Simulation summary

According to r2SCAN+rVV10, Sn2Se5 in P1, triclinic has a rigidity modulus of 15 GPa and a Young's modulus of 39 GPa.
According to r2SCAN+rVV10, MoZnSr2O6 in P2_1/c, monoclinic has a rigidity modulus of 60 GPa and a Young's modulus of 160 GPa.
According to r2SCAN+rVV10, Al2Te2Se in Imm2, orthorhombic has a rigidity modulus of 19 GPa and a Young's modulus of 47 GPa.
At the r2SCAN level, MnMoB2 in Amm2, orthorhombic shows a rigidity modulus of 191 GPa and a Young's modulus of 460 GPa.
At the r2SCAN level, trigonal GeSb4Te7 shows a rigidity modulus of 17 GPa and a Young's modulus of 41 GPa.
At the r2SCAN+rVV10 level, BaAu2GeSe4 in C2221 shows a rigidity modulus of 13 GPa and a Young's modulus of 36 GPa.
At the r2SCAN level, Al4NiSr in Cmcm, orthorhombic shows a rigidity modulus of 57 GPa and a Young's modulus of 135 GPa.
At the r2SCAN level, Al2Pt3La in P6/mmm, hexagonal shows a rigidity modulus of 81 GPa and a Young's modulus of 208 GPa.
According to r2SCAN+rVV10, Si2Se in P2/c, monoclinic has a rigidity modulus of 25 GPa and a Young's modulus of 63 GPa.
At the r2SCAN level, Pd4Au3Al in C2/m shows a rigidity modulus of 31 GPa and a Young's modulus of 86 GPa.
At the r2SCAN+rVV10 level, G-La2Si2O7 in P2_1/c, monoclinic shows a rigidity modulus of 44 GPa and a Young's modulus of 114 GPa.
According to r2SCAN+rVV10, Hf5Sc5Ge6 in Amm2, orthorhombic has a rigidity modulus of 85 GPa and a Young's modulus of 205 GPa.
At the r2SCAN+rVV10 level, SnAgY in P6_3mc, hexagonal shows a rigidity modulus of 48 GPa and a Young's modulus of 120 GPa.
According to r2SCAN, Pd4Ge in Cmmm, orthorhombic has a rigidity modulus of 51 GPa and a Young's modulus of 138 GPa.
According to r2SCAN, Rb2ZnSnSe4 in Fddd has a rigidity modulus of 6 GPa and a Young's modulus of 16 GPa.
According to r2SCAN, sulphotsumoite (Bi3Te2S) has a rigidity modulus of 14 GPa and a Young's modulus of 34 GPa.